When Nb3O5F4 [P1] is calculated with r²SCAN+rVV10, the largest principal plasma frequency is 3.04 eV.